| Compound | System | Method | Remark | Result |
|---|---|---|---|---|
| bond-breaking step that turns adsorbed Ti(NH)F₃ into adsorbed TiNF₃ plus hydrogen adatom on N/Ti-terminated TiN(100) | - | optB88-vdW//rev-vdW-DF2 | this method puts whole depositions too far uphill | reaction energy relative to isolated adsorbed species, without coadsorbate interactions 0.83 eV |
| amorphous HfO₂ with 6.7 OH/nm² | reaction O-[C4H12NSi]* + HfCp2Me2 → O-Hf(C5H5)2Me* + [C4H12NSi]Me (HfCp2Me2 = bis(cyclopentadienyl)dimethylhafnium) at a full inhibitor layer of bis(dimethylamino)dimethylsilane (bound by SiMe2(NMe2)2 + H* → SiC4H12N* + C2H7N; 1.7 per nm²), less one molecule per cell,, 1.19 nm² cell | optB88-vdW//r2SCAN+rVV10 | not checked against measurements; one patch of a glass that a learned potential made; other bonds change too | E(adsorbed products) − E(separated reactants) -1.21 eV; reaction energy from the separated reactants to the separated products -0.23 eV |